## (111)-oriented CoSi2 with a bare surface ending in the atomic planes Si, Co, Si, C atom (bonded to O and Mo; one of 5 alike) of intact adsorbed Mo(CO)6, at a coverage of 0.91/nm²
PBEsol ΔSCF on r²SCAN+rVV10 geometries results
remark: its lab check passed, but had no case like this; at best metastable, as a reacted form is lower
C 1s core-electron binding energy (CEBE) from EF on a scale anchored to one measured line: 286.19 eV

## Cu2O(100) with bridging OH at an areal density of 5.6/nm², standing in for copper's native oxide, reaction Ru(tmm)(CO)3 → Ru(tmm)(CO)2* + CO (Ru(tmm)(CO)3 = tricarbonyl(trimethylenemethane)ruthenium), surface cell area 1.43 nm²
r²SCAN+rVV10 results
bond distance of the new Ru-O bond in the final state: 2.25 Å

## gaseous Ga(SiH3), name: (silyl)gallium
ωB97X-D3(BJ) results
charge on the Ga atom from Hirshfeld population analysis (HPA): 0.21 e
net charge on the silyl ligand from Hirshfeld analysis: -0.21 e

## Si dangling bond with mixed back-bonding (two O, one Si) near SiO2-covered Si(001), model 2, 0.9 Å into the amorphous SiO2 from interface 1, total charge 0, reaction: Si• + HCl → Si-Cl + H
RPBE + transition-state theory with a kT/h prefactor results
remark: one path at one site in one model; a route with other bond changes is lower; not checked against measurements
log10(k_forward [s⁻¹]), ZPE included, at 125 °C: 6.6
log10(k_forward [s⁻¹]), ZPE included, at 400 °C: 9.4
base-10 logarithm of the reverse rate constant (s⁻¹) including zero-point energy at 125 °C: 8.9
base-10 logarithm of the reverse rate constant (s⁻¹) including zero-point energy at 400 °C: 10.8

## decomposition of chemisorbed or physisorbed Ti(NH)I4 to surface-bound Ti(NH)I3 and I on N/Ti-terminated TiN(100)
r²SCAN+rVV10//rev-vdW-DF2 results
remark: this method puts whole depositions too far uphill
reaction energy for separately adsorbed reactants and products: -1.24 eV

## 2H-molybdenum disulfide, vacancy–P defect pair (v_S–P_S), 2H polytype, at the measured lattice, charge -1, atom: S with 3 Mo at 2.36 to 2.37 Å, 3.2 Å from the defect
r²SCAN ΔSCF results
remark: such values missed their lab check, which had only other elements
S 2p XPS chemical shift relative to the defect-free host: -0.51 eV
initial-state contribution to the S 2p core-level shift relative to the perfect crystal: -0.56 eV
final-state contribution to the S 2p core-level shift relative to the perfect crystal: 0.05 eV

## gas-phase dissociative electron attachment e⁻ + PO(OMe) → PO + OCH3⁻
B2GP-PLYP-D3(BJ)//ωB97X-D3(BJ) results
remark: not checked against measurements
thermochemical threshold Eth(0 K): 2.77 eV

## carbon in Fd-3m, #227, tensile axis ∥ [211], all other σij = 0
DFT (r2SCAN) results
remark: on a k-mesh that may miss the band edges
calculated bandgap under a tensile strain of 0%: 4.36 eV
calculated bandgap under a tensile strain of 1%: 4.26 eV
calculated bandgap under a tensile strain of 2.5%: 4.09 eV
calculated bandgap under a tensile strain of 5%: 3.81 eV
calculated bandgap under a tensile strain of 7.5%: 3.48 eV
calculated bandgap under a tensile strain of 10%: 2.98 eV